Simulation summary

Formula & Symmetry & Theory & Electric field gradient V$_{zz}$ at Sc [×10²¹ V/m²] & Asymmetry parameter of the electric field gradient at Sc & Sc quadrupolar coupling magnitude [MHz] & Highest-frequency Sc NQR line [MHz] & Electric field gradient V$_{zz}$ at Rh [×10²¹ V/m²] & Asymmetry parameter of the electric field gradient at Rh \\
\hline
Al$_3$RhSc$_2$ & P6$_3$/mmc & r2SCAN & 0.63 & 0.00 & 3.36 & 0.721 & 2.13 & 0.00 \\